## Ti4InSiC2 [P-6m2, no. 187]
PET-OMat-S (machine-learned potential) results
G_H: 98.04 GPa
Young's modulus (Voigt–Reuss–Hill average): 238.5 GPa
c11: 272.7 GPa
c12: 81.94 GPa
c13: 67.52 GPa
c33: 282.6 GPa

## Cd3Hg2SeTe4 [R3m, no. 160]
DFT (PBEsol) results
G_H: 13.97 GPa
Young's modulus (Voigt–Reuss–Hill average): 37.83 GPa
c11: 66.01 GPa
c12: 34.04 GPa
c13: 29.47 GPa
c33: 69.35 GPa

## NaAgLiSb [P63mc, no. 186]
vdW-DF-cx results
G_H: 19.94 GPa
Young's modulus (Voigt–Reuss–Hill average): 50.50 GPa
highest Γ-point phonon frequency of the simulation cell: 349.5 cm-1
ν_VRH: 0.266
speed of sound (longitudinal, polycrystalline): 3.580 km/s
v_t (polycrystal): 2.021 km/s

## ordered Cs2S0.5Se0.5 [P4/mmm, no. 123]
DFT (PBEsol) results
G_H: 5.96 GPa
Young's modulus (Voigt–Reuss–Hill average): 15.77 GPa
c11: 22.23 GPa
c12: 12.48 GPa
c13: 9.44 GPa

## PdAs2 [C2/c, no. 15]
PET-OMAD-S (machine-learned potential) results
G_H: 36.62 GPa
Young's modulus (Voigt–Reuss–Hill average): 95.26 GPa
ν_VRH: 0.301
speed of sound (longitudinal, polycrystalline): 4.210 km/s
v_t (polycrystal): 2.248 km/s
θ_D from the mean sound velocity: 277.4 K

## Pt4NbV3 [I4/mmm, no. 139]
SevenNet-0 (machine-learned potential) results
G_H: 43.91 GPa
Young's modulus (Voigt–Reuss–Hill average): 124.4 GPa
c11: 257.3 GPa
c12: 241.4 GPa
c13: 228.8 GPa
c33: 366.6 GPa

## Zr2Co2NiIr [C2/m, no. 12]
SevenNet-0 (machine-learned potential) results
G_H: 46.21 GPa
Young's modulus (Voigt–Reuss–Hill average): 127.2 GPa
ν_VRH: 0.376
speed of sound (longitudinal, polycrystalline): 4.722 km/s
v_t (polycrystal): 2.102 km/s
θ_D from the mean sound velocity: 289.0 K

## Hg4ZnSTe4 [Cm, no. 8]
Stillinger-Weber (force field) results
G_H: 15.65 GPa
Young's modulus (Voigt–Reuss–Hill average): 42.36 GPa
highest Γ-point phonon frequency of the simulation cell: 388.7 cm-1
ν_VRH: 0.353
speed of sound (longitudinal, polycrystalline): 3.002 km/s
v_t (polycrystal): 1.429 km/s

## CdZnGe2Bi4 [I-4]
PET-OMat-S (machine-learned potential) results
G_H: 11.72 GPa
Young's modulus (Voigt–Reuss–Hill average): 31.60 GPa
c11: 43.38 GPa
c12: 30.85 GPa
c13: 29.30 GPa
c33: 45.29 GPa

## Ge5SSe2Te2 [R3m, no. 160]
PET-OMAD-S (machine-learned potential) results
G_H: 25.32 GPa
Young's modulus (Voigt–Reuss–Hill average): 63.48 GPa
c11: 94.32 GPa
c12: 26.66 GPa
c13: 28.82 GPa
c33: 48.22 GPa

## Mg2Sn2GeO8 [C2]
DFT (PBEsol) results
G_H: 54.73 GPa
Young's modulus (Voigt–Reuss–Hill average): 144.1 GPa
highest Γ-point phonon frequency of the simulation cell: 678.2 cm-1
ΔH_mix relative to Mg2Ge3O8 (C2/m) and Mg2Sn3O8 (C2/m): 15.95 meV/atom
ν_VRH: 0.317
speed of sound (longitudinal, polycrystalline): 6.225 km/s

## Cd4STe3 [Pmm2]
Stillinger-Weber (force field) results
G_H: 22.86 GPa
Young's modulus (Voigt–Reuss–Hill average): 58.86 GPa
ν_VRH: 0.287
speed of sound (longitudinal, polycrystalline): 3.664 km/s
v_t (polycrystal): 2.002 km/s
θ_D from the mean sound velocity: 210.6 K

## Sr2AuP [R-3m, no. 166]
MACE-MPA-0 (machine-learned potential) results
G_H: 16.35 GPa
Young's modulus (Voigt–Reuss–Hill average): 42.52 GPa
c11: 71.06 GPa
c12: 25.57 GPa
c13: 25.95 GPa
c33: 38.15 GPa

## Ba3Sc4O9 [R-3, no. 148]
DFT (PBEsol) results
G_H: 66.03 GPa
Young's modulus (Voigt–Reuss–Hill average): 169.6 GPa
c11: 241.8 GPa
c12: 86.20 GPa
c13: 62.62 GPa

## Ag2LaZn3 [P6/mmm, no. 191]
PET-OMat-S (machine-learned potential) results
G_H: 33.85 GPa
Young's modulus (Voigt–Reuss–Hill average): 87.93 GPa
c11: 116.4 GPa
c12: 49.09 GPa
c13: 47.33 GPa
c33: 136.3 GPa

## CdHg4Zn3S8 [P3m1]
PET-OMat-S (machine-learned potential) results
G_H: 20.28 GPa
Young's modulus (Voigt–Reuss–Hill average): 54.16 GPa
c11: 77.28 GPa
c12: 40.75 GPa
c13: 39.15 GPa
c33: 105.5 GPa